Computed values

RbMnF4 in P21/c, monoclinic; r²SCAN+U; D_calc: 3.87 g/cc; energy above the convex hull of competing phases: 10 meV atom⁻¹